Simulation summary

Crystal, Symmetry, System, Method, Result
Cs₈NaAu₆, No. 148, -, "r2SCAN, with independent particles", extinction coefficient κ of the film at a wavelength of 193 nm 0.84; optical constant n of the film at a wavelength of 193 nm 1.12; film thickness required to reach an optical density of 3 at 193 nm 131 nm
Zr₃RhO, No. 63, temperature: 300, Boltzmann equation in PBEsol, "average fractional linewidth Γ/ω at T = 300 K from the phonon BTE with PBEsol force constants 1.93 %; interband tunnelling share of κ_lat at 300 K (Boltzmann equation, PBEsol functional) 3.81 %"